Q: What does DFT-r2SCAN give for vanadium(II) selenide (P63/mmc, no. 194)?
A: The vibrational free energy (50 K) is 33 meV/atom, the vibrational free energy (100 K) is 30 meV/atom, the vibrational free energy (200 K) is 13 meV/atom, the vibrational free energy (298 K) is -14 meV/atom, the vibrational free energy (600 K) is -141 meV/atom and the vibrational free energy (1000 K) is -368 meV/atom.

Task: estimate the r²SCAN+SOC result for Sr4PdTi3O12 (P-1, no. 2) (remark: The undoped crystal's own electrons and holes change the coefficient by 10 μV/K or more up to 10¹⁹ per cm³ at 900 K, and the second set's often at heavier doping and lower temperature too. Those values hang on the gap, and on giving electrons and holes the same relaxation time. r2SCAN usually makes a gap too narrow. HSE06 gives these bands a gap of 2.25 eV).
Answer: undoped Seebeck coefficient (600 K) -775 μV/K and undoped Seebeck coefficient (900 K) -526 μV/K